Calculated properties

| Formula | System | Functional | Remark | Result |
|---|---|---|---|---|
| bridged organosilica glass (SiCOH) with 25% CH2 and 75% O bridges (simulated as Si32C16O48H32) | reaction Si-O + CH3OH → Si-OCH3 + H-O of one molecule with one Si-O bond, at one 1.63 Å bond picked for a low transition state, with the attacked Si bonded to 4 O, and the leaving O to 2 Si at an angle of 134° to the bond, with the molecule beside it, before it reacts | r²SCAN+rVV10 | the glass is a bond-switching model | QTAIM charge of the attacked Si center 3.27 e; Bader charge on the leaving O atom -1.64 e; Bader charge of the molecule-derived O -1.18 e; net Bader charge on the transferring H 0.61 e |
| amorphous SiOCN with 11 at.% H (Si40O40N18C10H14 model) | reaction Si-O + H2S → Si-SH + H-O of one molecule with one Si-O bond, at one 1.68 Å bond picked for a low product, with the attacked Si bonded to 2 O, 1 N and 1 C, and the leaving O to 2 Si at an angle of 153° to the bond, in the product | r²SCAN+rVV10 | the glass is a bond-switching model | QTAIM charge of the attacked Si center 2.90 e; Bader charge on the leaving O atom -1.44 e; Bader charge of the molecule-derived S -0.62 e; net Bader charge on the transferring H 0.63 e |
| Hf2Si2O5N2 in the amorphous state | reaction Si-O + HCl → Si-Cl + H-O of one molecule with one Si-O bond, at one 1.67 Å bond picked as typical, with the attacked Si bonded to 2 O and 2 N, and the leaving O to 2 Si at an angle of 129° to the bond, with the molecule beside it, before it reacts | r²SCAN+rVV10 | a learned potential made the glass; other bonds change too | QTAIM charge of the attacked Si center 3.14 e; Bader charge on the leaving O atom -1.63 e; Bader charge of the molecule-derived Cl -0.34 e; net Bader charge on the transferring H 0.30 e |
| hydrogenated amorphous SiC with 42 atomic percent hydrogen (simulated as Si40C44H60) | reaction Si-Si + CH3OH → Si-OCH3 + H-Si of one molecule with one Si-Si bond, at one 2.47 Å bond picked as typical, with the attacked Si bonded to 3 C and 1 Si, and the leaving Si to 3 C and 1 Si at angles of 101°, 110° and 119° to the bond, with the molecule beside it, before it reacts | r²SCAN+rVV10 | the glass is a bond-switching model | QTAIM charge of the attacked Si center 2.07 e; Bader charge on the leaving Si atom 1.95 e; Bader charge of the molecule-derived O -1.21 e; net Bader charge on the transferring H 0.61 e |
| hydrogenated amorphous silicon, with 10% H (modelled as H12Si108) | reaction Si-H + H2S → Si-SH + H2 of one molecule with one Si-H bond, at one 1.5 Å bond picked for a low product, with the attacked Si bonded to 1 H and 3 Si, and the leaving H to 1 Si, at the transition state | r²SCAN+rVV10 | a learned potential made the glass | QTAIM charge of the attacked Si center 0.57 e; Bader charge on the leaving H atom -0.52 e; Bader charge of the molecule-derived S -0.31 e; net Bader charge on the transferring H 0.20 e |
| BPSG oxide with atomic ratios B/Si = 3/14 and P/Si = 2/14 (simulation cell Si28B6P4O75) | reaction Si-O + H2S → Si-SH + H-O of one molecule with one Si-O bond, at one 1.61 Å bond picked as typical, with the attacked Si bonded to 4 O, and the leaving O to 2 Si at an angle of 150° to the bond, before the molecule comes | r²SCAN+rVV10 | the glass is a bond-switching model | QTAIM charge of the attacked Si center 3.27 e; Bader charge on the leaving O atom -1.63 e |